At the r²SCAN+U level, K2AgFeF6 (space group Fm-3m) shows a calculated bandgap energy of 1.9 eV.